Calculated properties

Crystal  System  Theory  Remark  Result
amorphous Si:H at 10 at.% H concentration (cell composition H12Si108)  one NH3 molecule, at one cell's lowest site, centred 2.58 Å from the nearest atom of the undisturbed glass, closest contact H to H 1.88 Å  r²SCAN on r²SCAN+rVV10 geometries  not checked against measurements; a learned potential made the glass; bonds of the glass change  E_sol (vs. free gas, < 0 if bound) -0.89 eV
interstitially incorporated In in amorphous SiO2  charge +3, Fermi level at mid-gap, mean over cells' lowest sites  DD-PBE0 on r²SCAN geometries  not checked against measurements; a learned potential made the glass  E_sol (ref. free In atom) 2.68 eV